Computed values

* Ti5Sn3 (P63/mcm), Fe substituting for Sn, 1 in 12: MACE-MPA-0 (machine-learned potential) substitution energy 1.01 eV
* copper(III) oxide (Fdd2), palladium substituting for copper, 1 out of 12: HSE06 (remark: doubtful: it relaxed to a cell whose proportions differ from the given one's by over 8%) substitution energy 0.94 eV
* SrScP (P4/nmm), chlorine substituting for phosphorus, 1 out of 8: TM (remark: doubtful: it includes the strain energy of another functional's geometry) substitution energy 0.55 eV
* IrAg2CuAl4 (P3m1), gold substituting for iridium, 1 out of 4: r2SCAN substitution energy 1.02 eV
* Sc3AsS2 (C2/m), germanium substituting for arsenic, 1 out of 5: r2SCAN substitution energy 1.11 eV
* Cu2HgSnSSe3 (Cm), chlorine substituting for selenium (site 1 of 2), 1 out of 12: r2SCAN substitution energy 0.17 eV
* Ba3CaRu2O9 (P63/mmc), Bi substituting for Ru, 1 in 4: r2SCAN (remark: not the ground state) substitution energy 1.08 eV
* RbScCr2O8 (C2/m), sulfur substituting for oxygen (site 1 of 3), 1 out of 24: r2SCAN substitution energy 2.90 eV
* stannite Ag2CdGeSe4 (I-42m), Zn substituting for Ag, 1 in 8: r2SCAN substitution energy -0.39 eV
* Ge3P4 (P-43m), indium substituting for germanium, 1 out of 24: PBEsol substitution energy 0.48 eV
* Ba2AlTe4 (P2_1/m), arsenic substituting for tellurium (site 1 of 3), 1 out of 16: MACE-MPA-0 (machine-learned potential) substitution energy 1.48 eV
* Ti2As (P31m), zirconium substituting for titanium (12-fold site), 1 out of 18: PBEsol substitution energy 0.59 eV